Crystal & Space group & Functional & Result \\
\hline
SrVTeO6 & P312 & r2SCAN & average Bader volume of Sr 17.8 Å3; average Bader volume of V 6.9 Å3; average Bader volume of Te 8.7 Å3; average Bader volume of O 15.0 Å3 \\
Ca7 Mn6 O24 Sr1 Ti2 & #38 & r2SCAN+U & average Bader volume of Sr 14.3 Å3; average Bader volume of Ca 11.2 Å3; average Bader volume of Mn 6.5 Å3; average Bader volume of Ti 6.5 Å3; average Bader volume of O 11.7 Å3 \\